Computed values

InB$_{2}$ (P6/mmm, hexagonal); DFT-r2SCAN; formation energy 0.53 eV/atom
Pb$_{4}$SSe$_{2}$Te (C2/m, monoclinic), -0.75% biaxial strain in the (001) plane; GFN1-xTB (tight binding); energy relative to the unstrained cell 1.350 meV/atom; mean in-plane stress, positive in tension -1.089 GPa